Calculated properties

According to DFT-HSE06, the F$_{\mathrm{i}}$–O$_{\mathrm{N}}$ pair in wurtzite GaN (P6$_3$mc) (charge +1, spin 1/2, about C1 symmetry, nucleus: Ga with 4 N at 1.94 Å, 1.94 Å from the atom with the most spin) (remark: this charge is never the stable one; the isotropic part lacks core polarization) has a principal ⁶⁹Ga hyperfine value (smallest in size) of -79.2 MHz, a principal ⁶⁹Ga hyperfine value (middle in size) of -81.1 MHz and a principal ⁶⁹Ga hyperfine value (largest in size) of -86.1 MHz.
At the DFT-HSE06 level, C$_{\mathrm{i}}$ in ZB GaAs (charge 0, spin 1, about Cs symmetry, nucleus: Ga with 1 C at 1.97 Å and 3 As at 2.43 to 2.54 Å, 1.97 Å from the atom with the most spin, the lower in isotropic coupling's size of 2 such) (remark: the isotropic part lacks core polarization) shows a principal ⁶⁹Ga hyperfine value (smallest in size) of 69.0 MHz, a principal ⁶⁹Ga hyperfine value (middle in size) of 69.5 MHz and a principal ⁶⁹Ga hyperfine value (largest in size) of 81.1 MHz.